{"compound": "sodium and boron co-doped ZnO, hexagonal BN-like polymorph with planarity enforced, 4.17% and 4.17% of cation sites respectively", "system": "stress-free, one quasi-random Zn44Na2B2O48 cell", "method": "r2SCAN", "remark": "not checked against measurements", "a-axis lattice constant [Å]": 3.382, "lattice parameter c [Å]": 4.563}
{"compound": "layered perovskite Sr5Ti4O13 (Ruddlesden-Popper type) with Pb occupying 1 of the Sr sites in every 2 formula units", "system": "stress-free, space group P1, the ideal Ruddlesden-Popper cell's axes a ≤ b", "method": "PBEsol", "remark": "not checked against measurements", "a-axis lattice constant [Å]": 3.884, "unit cell parameter b [Å]": 3.896, "c [Å]": 35.896, "formula-unit volume [Å3]": 271.65, "mean octahedron–anion–octahedron bond angle [deg]": 173.3, "max. cell-angle deviation from 90° [deg]": 0.4}
{"compound": "layered hexagonal polymorph of Al0.67Sc0.33N (kept unbuckled) containing 4.17% hafnium in its cation sublattice and 4.17% carbon in its anion sublattice", "system": "stress-free, one quasi-random Al30Sc16Hf2C2N46 cell", "method": "r2SCAN", "remark": "not checked against measurements", "a-axis lattice constant [Å]": 3.453, "lattice parameter c [Å]": 4.339}
{"compound": "ZnO in the NaCl (B1) structure with 4.17% titanium on the metal sites and compensating metal vacancies on 4.17% of them", "system": "stress-free, one quasi-random Zn44Ti2O48 cell", "method": "LDA", "remark": "not checked against measurements", "a-axis lattice constant [Å]": 4.205}
{"compound": "perovskite (SrZrO3)_8 cell with 1 Sr missing and Ta occupying 2 of the Zr positions", "system": "lowest arrangement found, stress-free, space group P1, pseudocubic axes a ≤ b ≤ c", "method": "PBEsol", "remark": "not checked against measurements", "a-axis lattice constant [Å]": 4.049, "unit cell parameter b [Å]": 4.056, "c [Å]": 4.070, "formula-unit volume [Å3]": 66.82, "mean octahedron–anion–octahedron bond angle [deg]": 158.8, "max. cell-angle deviation from 90° [deg]": 0.2}
{"compound": "Zn-doped zinc-blende BeO (25% of cations replaced)", "system": "stress-free, one quasi-random Be36Zn12O48 cell", "method": "r2SCAN", "remark": "not checked against measurements", "a-axis lattice constant [Å]": 3.989}
{"compound": "polar orthorhombic (Pca21) ZrO2 with Si on 3.12% of the cation sites and Ce on 3.12% of the cation sites", "system": "stress-free, one quasi-random Zr30SiCeO64 cell", "method": "r2SCAN+rVV10", "remark": "not checked against measurements", "a-axis lattice constant [Å]": 5.288, "b-axis lattice parameter [Å]": 5.058, "lattice parameter c [Å]": 5.085}
{"compound": "perovskite CaTiO3 with 1 La for Ca and 1 Li for Ca in 8 formula units", "system": "lowest arrangement found, stress-free, space group Pm, pseudocubic axes a ≤ b ≤ c", "method": "LDA", "remark": "not checked against measurements", "a-axis lattice constant [Å]": 3.767, "unit cell parameter b [Å]": 3.767, "c [Å]": 3.793, "formula-unit volume [Å3]": 53.81}